Computed values

With OFR2, we obtain for Fe6Al3VSi2 (space group Cmmm) a formation energy of -0.46 eV per atom. With PBEsol+D3(BJ), we obtain for ordered In0.6Al0.4As0.6Sb0.4 (space group R3m, no. 160) (remark: doubtful: it includes the strain energy of another functional's geometry) a formation energy of -0.10 eV per atom. Calculations on Rh2Ni2AsP (space group P4mm) with DFT-HSE06 (remark: doubtful: it includes the strain energy of another functional's geometry) yield a formation energy of -0.71 eV per atom. With DFT-PBEsol, we obtain for ordered Cs1.5Na1.5As (space group R-3m, no. 166) a formation energy of -0.33 eV per atom. Calculations on AuInSn (space group P63mc, no. 186) with DFT (LDA) yield a formation energy of -0.10 eV per atom. Calculations on Sc2HfO2 (space group Immm, no. 71) with DFT-HSE06 yield a formation energy of -2.19 eV per atom. Calculations on SrHfF6 (space group Fm-3m, no. 225) (started as Fm-3m) with DFT-HSE06 (remark: doubtful: it includes the strain energy of another functional's geometry) yield a formation energy of -4.05 eV per atom. Calculations on FrK2I2Br (space group Cm) with PET-MAD-S 1.6 (machine-learned potential) yield a formation energy of -1.89 eV per atom. With SOGGA11, we obtain for Hf3S4Se2 (space group P3m1, no. 156) (remark: doubtful: it includes the strain energy of another functional's geometry) a formation energy of -1.54 eV per atom. Calculations on LiHfNO (space group Pmmn) with DFT-r2SCAN (remark: doubtful: two programs disagree under PBEsol) yield a formation energy of -2.37 eV per atom. With SevenNet-0 (machine-learned potential), we obtain for Nb6Mn4AgPd (space group I4/mmm, no. 139) a formation energy of -0.08 eV per atom. With optB86b-vdW, we obtain for NaLi5H4At2 (space group C222) a formation energy of -0.62 eV per atom. Calculations on HgCdS2 (space group Cm) with PET-OMat-S (machine-learned potential) yield a formation energy of -0.38 eV per atom. With PET-OMat-S (machine-learned potential), we obtain for HfTaNb (space group I4mm, no. 107) a formation energy of 0.05 eV per atom. With DFT-r2SCAN, we obtain for Sc5FePo6 (space group P-31m, no. 162) (remark: not the ground state) a formation energy of -0.79 eV per atom. Calculations on ordered Cd0.875Hg0.125Se (space group P3m1, no. 156) with TM (remark: doubtful: it includes the strain energy of another functional's geometry) yield a formation energy of -0.47 eV per atom.